Calculations on the metal atom (of those within 4 Å) whose 1s level changes most at an O vacancy (charge +2) in amorphous indium-gallium oxide (1:2 In:Ga) with LAK ΔSCF on r²SCAN geometries (remark: not checked against measurements; a learned potential made the glass; without the cell's charged background, about 0.2 eV higher per unit of positive charge; some sites include a lasting rearrangement of the glass) yield an avg. ΔBE(Ga 2p) (21 Ga sites, vs. mean Ga BE of the defect-free film) of 0.43 eV, a Ga 2p CLS (min. of 21 Ga sites, site BE minus average Ga BE in the defect-free film) of -0.43 eV, a Ga 2p core-level binding energy shift relative to the Ga average in the defect-free film (maximum over 21 sites where the atom is Ga) of 1.03 eV, a Ga 2p BE shift vs. the defect-free film's Ga mean (average of the 3 sites with 3 O as bonded neighbors) of 0.99 eV, a Ga 2p BE shift vs. the defect-free film's Ga mean (average of the 16 sites with 4 O as bonded neighbors) of 0.33 eV and an avg. ΔBE(In 3d) (16 In sites, vs. mean In BE of the defect-free film) of 0.24 eV.

With HSE06 ΔSCF on r²SCAN geometries, we obtain for the nearest metal to an H on metal at an O vacancy holding two H (charge 0) in amorphous gallium-zinc oxide (5:1 Ga:Zn) (remark: not checked against measurements; a learned potential made the glass; some sites include a lasting rearrangement of the glass) an average Ga 2p binding energy of the 6 sites bonded to 4 O and 1 H minus the average for Ga in the defect-free film of -0.26 eV.

With HSE06 ΔSCF on r²SCAN geometries, we obtain for the metal atom (of those within 4 Å) whose 1s level changes most at interstitial H (charge +1) in amorphous oxide with a metal composition of In:Ga:Zn = 1:3:2 (remark: not checked against measurements; a learned potential made the glass; without the cell's charged background, about 0.2 eV higher per unit of positive charge; some sites include a lasting rearrangement of the glass) an avg. ΔBE(Ga 2p) (15 Ga sites, vs. mean Ga BE of the defect-free film) of 0.41 eV, a Ga 2p CLS (min. of 15 Ga sites, site BE minus average Ga BE in the defect-free film) of -0.04 eV, a Ga 2p core-level binding energy shift relative to the Ga average in the defect-free film (maximum over 15 sites where the atom is Ga) of 0.77 eV, an avg. ΔBE(In 3d) (5 In sites, vs. mean In BE of the defect-free film) of 0.22 eV, an In 3d CLS (min. of 5 In sites, site BE minus average In BE in the defect-free film) of -0.10 eV and an In 3d core-level binding energy shift relative to the In average in the defect-free film (maximum over 5 sites where the atom is In) of 0.45 eV.

Calculations on a Ga atom (neighbours O at 1.83, 1.90, 2.12 and 2.23 Å; H at 1.58 Å; nearest metal Ga at 2.86 Å; 1.58 Å from the defect) at an O vacancy holding one H (charge +1; as H on metal; the missing O was bonded to 3 Ga; nearest metals Ga at 2.0 Å, Ga at 2.1 Å, Ga at 2.2 Å, In at 3.5 Å and In at 3.7 Å) in amorphous In-Ga oxide (In:Ga = 1:5) with LAK ΔSCF on r²SCAN geometries (remark: not checked against measurements; a learned potential made the glass; without the cell's charged background, about 0.2 eV higher per unit of positive charge) yield a ΔBE(Ga 2p) relative to the Ga mean in the defect-free film of 0.17 eV.

With PBEsol ΔSCF on r²SCAN geometries, we obtain for an arsenic antisite on the gallium site complexed with selenium replacing arsenic in zinc-blende GaAs (charge +1, atom: Ga with 3 As at 2.42 to 2.45 Å and 1 Se at 2.46 Å, 2.5 Å from the defect) (remark: such values missed their lab check, which had only other elements; one k-point can split like atoms by about 0.3 eV) a ΔEB(Ga 2p) relative to the perfect crystal of 0.38 eV.

Calculations on a Ga atom (neighbours O at 1.81, 1.89 and 1.90 Å; H at 1.62 Å; nearest metal Zn at 3.05 Å; 1.62 Å from the defect) at an O vacancy holding one H (charge +1; as H on metal; the missing O was bonded to 2 Ga and 1 Zn; nearest metals Ga at 1.8 Å, Zn at 2.1 Å, Ga at 2.8 Å, Zn at 2.9 Å and Ga at 3.2 Å) in amorphous gallium-zinc oxide (1:1 Ga:Zn) with r²SCAN ΔSCF (remark: not checked against measurements; a learned potential made the glass; without the cell's charged background, about 0.2 eV higher per unit of positive charge) yield a ΔBE(Ga 2p) relative to the Ga mean in the defect-free film of 0.37 eV.